According to DFT-r2SCAN, substitutional rhenium on the zirconium site (Re_{Zr}) in monoclinic O2Zr (space group #14) (ground-state configuration in each charge state) (remark: the supercell may bias an open shell's anisotropy; not checked against measurements) has a slope of the formation energy with tensile biaxial strain in the (001) plane (charge +1, Fermi level at the valence band top) of 106 meV/% and a slope of the formation energy with tensile strain under uniaxial stress along [100] (charge +1, Fermi level at the valence band top) of 56 meV/%.
According to DFT-HSE06, substitutional tantalum on the hafnium site (Ta_{Hf}) in hafnium oxide (HfO2) (space group #29) (ground-state configuration in each charge state) (remark: the supercell may bias an open shell's anisotropy; not checked against measurements) has a slope of the formation energy with tensile biaxial strain in the (001) plane (charge -1, Fermi level at the valence band top) of -13 meV/% and a slope of the formation energy with tensile strain under uniaxial stress along [100] (charge -1, Fermi level at the valence band top) of 27 meV/%.
According to DFT-HSE06, O on N's site next to interstitial O in β-Si3N4 (space group P63/m) (in its lowest form at each charge) (remark: the supercell may bias an open shell's anisotropy; not checked against measurements) has a slope of the formation energy with tensile biaxial strain in the (001) plane (charge 0) of -145 meV/%, a slope of the formation energy with tensile strain under uniaxial stress along [100] (charge 0, minimum over orientations) of -58 meV/% and a slope of the formation energy with tensile strain under uniaxial stress along [100] (charge 0, maximum over orientations) of -30 meV/%.
According to DFT-HSE06, N on O's site next to Sn on Ga's site in InGaZnO4 (space group P2/m) (with its cations ordered, in its lowest form at each charge) (remark: the supercell may bias an open shell's anisotropy; not checked against measurements) has a slope of the formation energy with tensile biaxial strain in the (001) plane (charge +1, Fermi level at the valence band top) of 17 meV/% and a slope of the formation energy with tensile strain under uniaxial stress along [100] (charge +1, Fermi level at the valence band top) of -1 meV/%.